Calculated properties

Formula & Space group & Functional & Result & measured \\
\hline
Ti$_{2}$Pd$_{2}$In & P4$_{2}$/mnm & r2SCAN & calculated density 8.30 g/cm^3; energy relative to the most stable decomposition products -8 meV atom⁻¹; E$_{coh}$ 4.54 eV/atom; D(E$_{F}$) 0.67 per eV per atom & - \\
Cs$_{2}$CrSnCl$_{6}$ & I4/mmm & r²SCAN+U+rVV10 & calculated density 3.67 g/cm^3; energy relative to the most stable decomposition products 29 meV atom⁻¹ & - \\
NaSnAs & P6$_{3}$mc & r2SCAN & calculated density 4.38 g/cm^3; E$_{coh}$ 2.82 eV/atom & - \\
MnSc$_{2}$VO$_{6}$ & R3 & r2SCAN & calculated density 4.40 g/cm^3; energy relative to the most stable decomposition products 42 meV atom⁻¹; E$_{coh}$ 6.39 eV/atom & - \\
Ti$_{2}$TaTe$_{2}$ & I4/mmm & PBE & calculated density 7.70 g/cm^3; energy relative to the most stable decomposition products 48 meV atom⁻¹; E$_{coh}$ 5.23 eV/atom; D(E$_{F}$) 0.54 per eV per atom & - \\
beta-MoB$_{2}$ & R-3m & PBEsol & calculated density 7.23 g/cm^3; D(E$_{F}$) 0.32 per eV per atom & density = 7.12 g/cm³ (rhomb) \\
CsFeSe$_{2}$ & C2/m & r²SCAN+rVV10 & calculated density 4.65 g/cm^3; energy relative to the most stable decomposition products -66 meV atom⁻¹; E$_{coh}$ 3.75 eV/atom & - \\
CsMnSb & P4/nmm & r2SCAN & calculated density 4.98 g/cm^3; energy relative to the most stable decomposition products -113 meV atom⁻¹; E$_{coh}$ 2.69 eV/atom & - \\